Task: estimate the optB88-vdW//rev-vdW-DF2 result for N₂H₄ adsorbed on CO-precovered Mo(110) with 12.5 CO per nm² (supercell area of 1.12 nm²) (remark: the same calculation in rev-vdW-DF2 missed its lab check on clean surfaces).
Answer: E_ads (negative if bound) -1.45 eV and adsorption energy difference from the bare surface (positive if weaker) 0.26 eV